Simulation summary

compound  system  theory  remark  binding energy (positive if bound) relative to 2 free F atoms (Fermi level at the VBM of monoclinic HfO2) [eV]  binding energy (positive if bound) relative to 2 free F atoms (Fermi level at mid-gap of monoclinic HfO2) [eV]
oxygen vacancy with 2 incorporated fluorine atoms near the interface of monoclinic HfO<sub>2</sub>(001) on amorphous SiO<sub>2</sub>  6.2 Å from interface 1 on the amorphous SiO<sub>2</sub> side  DFT-HSE06  one site in one model; includes a wider rearrangement of the stack; not checked against measurements  2.76  8.44